Relaxed structures from a DFT study of the reaction WBr5* → WBr4* + Br* on Si-terminated tetragonal WSi2(112) precovered with 3.2 N(CH3)2 per nm²

They can include metastable forms and reference structures, such as a clean host or a free molecule. Learned potentials proposed many of the starting structures, and made any amorphous part.

A slab (C8H24N4Si60W24), relaxed in rev-vdW-DF2 with the first 48 atoms held:
120
Lattice="12.8777 0 0 -3.2607 9.6582 0 0 0 25" pbc="T T F"
Si 3.079 3.092 6
Si 9.518 3.092 6
Si -0.154 6.311 6
Si 6.285 6.311 6
Si 3.051 9.531 6
Si 9.49 9.531 6
Si 5.51 2.3 6.67
Si 11.949 2.3 6.67
Si 2.276 5.519 6.67
Si 8.715 5.519 6.67
Si -0.957 8.739 6.67
Si 5.482 8.739 6.67
W 1.479 1.485 7.322
W 7.918 1.485 7.322
W 4.685 4.705 7.322
W 11.124 4.705 7.322
W 1.451 7.924 7.322
W 7.89 7.924 7.322
Si 3.887 0.671 7.973
Si 10.326 0.671 7.973
Si 0.654 3.89 7.973
Si 7.093 3.89 7.973
Si 3.86 7.109 7.973
Si 10.299 7.109 7.973
Si 3.085 3.098 8.643
Si 9.524 3.098 8.643
Si -0.148 6.317 8.643
Si 6.29 6.317 8.643
Si 3.057 9.537 8.643
Si 9.496 9.537 8.643
W 5.493 2.283 9.294
W 11.932 2.283 9.294
W 2.26 5.503 9.294
W 8.699 5.503 9.294
W -0.973 8.722 9.294
W 5.465 8.722 9.294
Si 1.462 1.468 9.946
Si 7.901 1.468 9.946
Si 4.668 4.688 9.946
Si 11.107 4.688 9.946
Si 1.435 7.907 9.946
Si 7.874 7.907 9.946
Si 3.893 0.676 10.616
Si 10.332 0.676 10.616
Si 0.66 3.896 10.616
Si 7.099 3.896 10.616
Si 3.866 7.115 10.616
Si 10.304 7.115 10.616
W 3.073 3.095 11.253
W 9.512 3.096 11.278
W -0.156 6.304 11.255
W 6.291 6.306 11.273
W 3.046 9.526 11.25
W 9.492 9.529 11.273
Si 5.517 2.302 11.869
Si 2.266 5.504 11.889
Si 8.723 5.513 11.879
Si 5.453 8.736 11.882
Si -0.965 8.753 11.866
Si 11.95 2.288 11.983
Si 7.887 7.915 12.737
Si 1.462 1.48 12.779
Si 7.9 1.452 12.789
Si 4.672 4.68 12.764
Si 11.126 4.672 12.76
Si 1.427 7.9 12.763
W 10.313 0.664 13.134
W 3.92 0.688 13.154
W 0.703 3.927 13.243
W 7.132 3.923 13.198
W 3.872 7.126 13.153
W 10.326 7.154 13.188
Si 3.108 3.054 13.827
Si -0.161 6.305 13.812
Si 3.053 9.472 13.847
Si 9.557 3.079 13.886
Si 6.274 6.304 13.85
Si 9.533 9.533 13.867
Si 5.643 2.234 14.359
Si 8.805 5.546 14.375
Si 2.385 5.552 14.392
Si 5.714 8.632 14.525
Si -0.763 8.7 14.518
Si 11.544 1.709 15.041
N -0.066 3.106 15.314
H 1.492 1.67 15.668
H -1.517 4.649 15.675
C 1.012 2.518 16.173
C -0.631 4.209 16.152
H 8.221 0.999 16.303
H 0.142 4.983 16.274
N 5.383 8.591 16.25
N -0.745 8.663 16.257
H 8.75 8.912 16.343
H 3.863 0.615 16.403
H 1.762 3.297 16.387
H -2.094 7.054 16.433
H 5.645 6.516 16.55
N 11.19 1.177 16.668
H 3.557 9.606 16.664
C 7.917 0.065 16.799
H 3.984 7.093 16.862
C 5.06 7.358 16.948
C 0.131 9.515 17.044
H 0.585 2.167 17.128
C -1.402 7.642 17.053
H -0.895 3.842 17.153
C 8.395 9.553 17.166
H 10.003 2.822 17.268
H -0.661 6.954 17.509
H 0.934 8.925 17.53
C 10.548 1.97 17.701
H 7.575 9.013 17.672
H 2.823 0.372 17.842
H 12.494 0.018 17.884
H 8.104 0.156 17.883
H -1.98 8.099 17.878
H 5.302 7.465 18.022
H 9.821 1.35 18.251
H 11.268 2.359 18.453
